- ordered Hf$_{0.25}$Ti$_{0.75}$O$_{2}$ [P-1]: r2SCAN formation energy -3.40 eV per atom
- barium holmium nickel oxide (BaHo2NiO5) [Immm]: r²SCAN+U formation energy -3.17 eV per atom
- MgHfPt2 [Fm-3m]: r2SCAN formation energy -1.06 eV per atom
- Gd$_{2}$B$_{4}$O$_{9}$ [P-1]: r2SCAN formation energy -3.07 eV per atom
- Tm4Os7Ge6 [Im-3m]: r2SCAN formation energy -0.50 eV per atom
- Ca$_{3}$Li$_{4}$ [I4/mmm]: vdW-DF-cx formation energy 0.01 eV per atom
- CdCu$_{2}$SiTe$_{2}$S$_{2}$ [Fmm2]: HSE06 formation energy -0.43 eV per atom
- Co$_{3}$Fe$_{2}$Mn [P4/mmm]: r2SCAN formation energy -0.23 eV per atom
- WTa$_{3}$B$_{4}$ [Amm2]: r2SCAN formation energy -0.76 eV per atom
- Bi$_{2}$Cd$_{2}$Ba$_{3}$Sb$_{2}$ [C2/m]: r²SCAN+rVV10 formation energy -0.90 eV per atom
- GaMgCuSe$_{3}$ [Cm]: r²SCAN+rVV10 formation energy -0.82 eV per atom
- SnInTe$_{2}$ [R-3m]: r²SCAN+rVV10 formation energy -0.32 eV per atom